1. α-cristobalite SiO2(101) slab with 4.9 single Si–OH groups per square nanometer of surface, reaction O-H* + O-Ta(NMe2)4* → (O)2Ta(NMe2)3* + HNMe2 (later ligand exchange; following O-H* + Ta(NMe2)5 → O-Ta(NMe2)4* + HNMe2; the grafted Ta is bonded to one O of the surface), slab area 1.63 nm² per cell: HSE06-D3(BJ)//r2SCAN+rVV10 (remark: r2SCAN+rVV10 missed its lab check on barriers) E_act from the largest minimum-to-saddle rise 0.37 eV, ΔE‡_rev (adsorbed products → TS) 1.16 eV, overall barrier Eb (biggest climb from any state to a downstream state, up to and including desorption) 0.53 eV